Calculated properties

Crystal & Symmetry & Case & Method & Remark & Formation energy [eV] \\
\hline
AlP & Imm2 & neutral Va$_\text{P}$ center, in-plane strain: -1% biaxial, plane: (110), cell size: 32 atoms, μ_Al at the Al-rich limit & GGA-PBEsol & - & 2.95 \\
Ba$_2$Hf$_7$O$_{16}$ & R-3 & neutral Va$_\text{O}$ center (site 3 of 4), 25-atom supercell, elemental reference states & GGA-PBEsol & doubtful & 6.40 \\
Ga$_2$TeSe & P6$_3$mc & neutral Ga$_\text{i}$ center, 32-atom supercell, elemental reference states & PBE+D3 & doubtful: it includes the strain energy of another functional's geometry & 1.17 \\
TaNbO$_5$ & Pmc2$_1$ & neutral Va$_\text{O}$ center (next to 1 Nb and 1 Ta), 28-atom supercell, elemental reference states & r²SCAN & doubtful: it includes the strain energy of another functional's geometry & 5.89 \\
InGa$_3$P$_3$As & P3m1 & neutral Ga$_\text{As}$ center, 32-atom supercell, elemental reference states & rSCAN & doubtful: it includes the strain energy of another functional's geometry & 1.88 \\
InAl$_5$N$_6$ & Cm & neutral Va$_\text{Al}$ center (site 1 of 5), 36-atom supercell, elemental reference states & r²SCAN & - & 9.23 \\
LaAuAl$_3$ & I4mm & neutral Al$_\text{Au}$ center, 25-atom supercell, elemental reference states & PET-OMAD-S (machine-learned potential) & - & 1.64 \\
MgAg & P3m1 & neutral Va$_\text{Mg}$ center (site 6 of 6), 48-atom host supercell, Mg-rich regime & PET-OMAD-S (machine-learned potential) & - & 1.10 \\
Ag & C2/m & neutral Va$_\text{Ag}$ center (site 1 of 2), 27-atom supercell, elemental reference states & GGA-PBEsol & doubtful & 0.92 \\
alpha-CsCl & Pm-3m & neutral Cl$_\text{i}$ center, 32-atom host supercell, Cl-rich regime & GGA-PBEsol & - & 1.15 \\
Cd$_8$Se$_5$Te$_3$ & Cm & neutral Va$_\text{Se}$ center (site 3 of 5), 32-atom supercell, elemental reference states & GGA-PBE & doubtful: it includes the strain energy of another functional's geometry & 2.08 \\
HfZrTi$_2$O$_8$ & Cm & neutral Va$_\text{O}$ center (site 2 of 8), 36-atom supercell, elemental reference states & r2SCAN+D3(BJ) & doubtful: it includes the strain energy of another functional's geometry & 6.06 \\
BN & P-6m2 & neutral N vacancy (site 1 of 2), 48-atom cell, B-rich & rev-vdW-DF2 & - & 5.13 \\
Ge3SiO8 & P2/m & neutral O vacancy (site 4 of 4), 48-atom cell, from the pure elements & r²SCAN & - & 4.95 \\
Nb$_3$CN$_2$ & P-6m2 & neutral C$_\text{N}$ center, 24-atom supercell, elemental reference states & PET-OMat-S (machine-learned potential) & - & 1.92 \\
NbS$_2$ & - & neutral Va$_\text{Nb}$ center in a sheet, 36-atom host supercell, S-rich regime & GGA-PBE & - & 2.85 \\
Si$_5$C$_3$ & Pm & neutral Va$_\text{C}$ center (site 2 of 3), 32-atom host supercell, Si-rich regime & LAK & doubtful: it includes the strain energy of another functional's geometry & 0.64 \\
Al$_5$P$_3$Sb$_2$ & R3m & neutral Al$_\text{Sb}$ center (site 2 of 2), 40-atom supercell, elemental reference states & WC & doubtful: it includes the strain energy of another functional's geometry & 1.65 \\
Hf$_2$Zr$_3$NbN$_6$ & P2/m & neutral O$_\text{i}$ center, 24-atom supercell, elemental reference states & GGA-PBE & doubtful: it includes the strain energy of another functional's geometry & 0.06 \\
Sc$_4$InN$_5$ & R-3m & neutral Va$_\text{Sc}$ center (site 2 of 2), 30-atom supercell, elemental reference states & PET-OMat-S (machine-learned potential) & - & 9.10 \\
Ba3HfSn2O9 & P4/mmm & neutral O vacancy (site 4 of 4), 30-atom cell, from the pure elements & MACE-MPA-0 (machine-learned potential) & - & 4.06 \\
Al$_3$As$_2$Sb & I-4m2 & neutral Al$_\text{Sb}$ center, 54-atom supercell, elemental reference states & GGA-PBE & doubtful & 2.12 \\
WMoN$_2$ & P3m1 & neutral B$_\text{i}$ center, 36-atom supercell, elemental reference states & PET-OMat-S (machine-learned potential) & - & 0.12 \\
ScInAlAs$_3$ & P3m1 & neutral In$_\text{i}$ center, 24-atom supercell, elemental reference states & GGA-PBEsol & - & 1.33 \\
TaNbS$_2$Te$_2$ & P-6m2 & neutral Va$_\text{Nb}$ center, 24-atom supercell, elemental reference states & GGA-PBE & doubtful: it includes the strain energy of another functional's geometry & 1.63 \\
GeSi$_5$N$_8$ & Pm & neutral H$_\text{i}$ center, 28-atom supercell, elemental reference states & MACE-MPA-0 (machine-learned potential) & - & 0.13 \\
zinc-blende SiGe & F-43m & neutral Si$_\text{Ge}$ center, 32-atom host supercell, Ge-rich regime & SevenNet-l3i5 (machine-learned potential) & - & -0.11 \\
GaB$_2$As$_3$ & P3m1 & neutral B$_\text{As}$ center (site 5 of 6), 36-atom supercell, elemental reference states & r²SCAN & - & 2.23 \\
GaS & - & neutral S$_\text{Ga}$ center in a sheet, 36-atom host supercell, Ga-rich regime & SevenNet-l3i5 (machine-learned potential) & - & 3.98 \\
W$_4$S$_3$Se$_5$ & P3m1 & neutral Se$_\text{W}$ center (site 1 of 4), 36-atom supercell, elemental reference states & PBE+D3(BJ) & - & 4.97 \\
Mg$_3$Li$_2$Au & P-3m1 & neutral Va$_\text{Mg}$ center (14-fold site), 36-atom supercell, elemental reference states & GGA-PBEsol & - & 0.76 \\
SnGe$_6$C & P3m1 & neutral Va$_\text{Sn}$ center, 32-atom supercell, elemental reference states & GGA-PBEsol & - & 3.36 \\